| Formula | Case | Method | Remark | Quadrupole coupling C_Q of ¹¹⁵In [MHz] | Field-gradient asymmetry η |
|---|---|---|---|---|---|
| InGaZnO4 (amorphous) | In atom (neighbours O at 2.00, 2.07, 2.09 and 2.16 Å; nearest metal Zn at 3.13 Å; 2.24 Å from the defect) at an O vacancy (charge +2; the missing O was bonded to 2 In and 1 Zn; nearest metals Zn at 2.1 Å, In at 2.2 Å, In at 2.4 Å, Ga at 3.1 Å and Ga at 3.4 Å) | LAK on r²SCAN geometries | such values missed their lab check, which had only other elements; a learned potential made the glass | -320 | 0.46 |